Calculated properties

Q: What does optB88-vdW//rev-vdW-DF2 give for loss of the CF<sub>3</sub>C(O)CC(CF<sub>3</sub>)O ligand from adsorbed Rh(CF<sub>3</sub>C(O)CC(CF<sub>3</sub>)O)(CO)<sub>2</sub>, giving Rh(CO)<sub>2</sub>* + CF<sub>3</sub>C(O)CC(CF<sub>3</sub>)O*, on Rh(100) (remark: the same calculation in rev-vdW-DF2 missed its lab check; only an estimate, as no saddle converged)?
A: The activation barrier relative to the adsorbed reactant is 0.55 eV.

Task: estimate the optB88-vdW//rev-vdW-DF2 result for detachment of CH<sub>2</sub>CHCH<sub>2</sub> from surface-bound Ir(CH<sub>2</sub>CHCH<sub>2</sub>), with both CH<sub>2</sub>CHCH<sub>2</sub> and Ir staying adsorbed, on Ir(100) (remark: the same calculation in rev-vdW-DF2 missed its lab check; an earlier saddle may be higher).
Answer: activation barrier relative to the adsorbed reactant 0.51 eV

Q: What does optB88-vdW//rev-vdW-DF2 give for the reaction AlH(N(CH3)2)2* → Al(N(CH3)2)2* + H* on Al/Ru-terminated RuAl(110) (remark: the same calculation in rev-vdW-DF2 missed its lab check; the top lies below the separated reactants or products)?
A: The activation barrier relative to the adsorbed reactant is 0.16 eV and the apparent activation barrier, referenced to the gas-phase reactant is -3.24 eV.

Task: estimate the rev-vdW-DF2 result for the reaction Ru(Me-amd)2(CO)2* → Ru(Me-amd)(CO)2* + Me-amd* on Ru(0001) precovered with 10.1 H per nm² (1.59 nm² cell, Me-amd: N,N'-dimethylacetamidinate) (remark: this method missed its lab check on clean surfaces' barriers; the search may have missed a lower arrangement of the layer).
Answer: activation barrier relative to the adsorbed reactant 0.40 eV and apparent activation barrier, referenced to the gas-phase reactant -3.23 eV